Computed values

Compound & Symmetry & System & Functional & Result \\
\hline
trigonal CoIrF6 & P-3 & - & GGA-PBEsol & formation energy from the elements -1.53 eV/atom \\
monoclinic C2Br3N & P2_1/c & 1.5 GPa & LDA & computed band gap 2.96 eV \\
monoclinic ordered Cu2Si0.5Ge0.5Te3 & Cm & (100) in-plane biaxial strain of -1.6% & MACE-MPA-0 (machine-learned potential) & elastic strain energy 3.730 meV atom⁻¹; mean in-plane stress σ_∥ (positive = tensile) -1.391 GPa \\
orthorhombic K2AgAuCl5F & Fmm2 & - & GGA-PBEsol & computed direct gap E_g,dir 0.377 eV \\